Simulation summary

Calculations on a sheet of FeWO4Cl (P4/nmm) (1 layer) with HISS (remark: not the ground state) yield an effective mass of electrons of 1.12 m0.
Calculations on Re2SSeTe2 (P-1) with optB88-vdW yield an effective mass of electrons of 1.43 m0.